Computed values

With PBEsol, we obtain for Sn replacing Ge in As3GeIr4La2 (P-4m2) (substituted fraction x = 1/4) an electronic density of states near the Fermi level (within about 0.4 eV) of 0.533 states/eV per atom.
With HSE06, we obtain for the (001) surface of C3Hf2V2 (C2/m) (5.0 Å thick layer) (remark: doubtful: it includes the strain energy of another functional's geometry) a surface energy γ of 2.6 J m⁻².
With HISS, we obtain for the (100) surface of Mg2O8V3 (C2/m) (4.9 Å thick layer) (remark: doubtful: this k-mesh is coarse for a metal) an E_vac − E_VBM of 5.5 eV.
Calculations on GaGeMn (P4/nmm) with PBEsol+DMFT yield a largest screened d-shell local moment in the paramagnetic phase of 1.817 μ_B and a largest equal-time local magnetic moment of any d shell of 2.516 μ_B.
With LDA, we obtain for Zr4Sn2CN (P-3m1) an electronic density of states near the Fermi level (within about 0.2 eV) of 0.414 states/eV per atom.
Calculations on Hg replacing Ga (site 1 of 6) in ordered GaTe0.5S0.5 (Cm) (substituted fraction x = 1/18) with HSE06+D3(BJ) yield a computed max. energy gap near EF of 1.369 eV and a computed electronic gap between occupied and empty levels of 0.000 eV.
With LDA, we obtain for a (101) slab of As2BaRu2 (thickness ≈ 8 Å, indices referred to the ordered cell, P substituted for the outermost As) a work function Φ of 4.3 eV.
With HSE06, we obtain for neutral interstitial Y in CMo2Si2Y (P4/mmm) (48-site supercell) an electronic density of states near the Fermi level (within about 0.4 eV) of 0.385 states/eV per atom.
With r²SCAN, we obtain for Tl substituting for Pb (site 2 of 2) in Pb3CdTe4 (Cmmm) (1 in 12) an energy of substitution of 0.5 eV.
Calculations on CoNi2Pd3Ti6 (Cmmm) with PBEsol yield an electronic density of states near the Fermi level (within about 0.4 eV) of 1.200 states/eV per atom, a G_VRH of 50.96 GPa, a Young's modulus (Voigt–Reuss–Hill average) of 139.4 GPa, a maximum zone-centre phonon frequency ω_max of the modelled cell of 268.6 1/cm, a Poisson's ratio (Voigt–Reuss–Hill average) of 0.368 and a longitudinal wave speed cL in a polycrystal of 5.595 km s⁻¹.
Calculations on N4NbTiZr2 (P4mm) with MACE-MPA-0 (machine-learned potential) yield an average volume per atom of 11 Å³ per atom.
Calculations on the (010) surface of TiSn2 (Fddd) (9.7 Å film) with HSEsol yield a computed energy gap of 0.0 eV.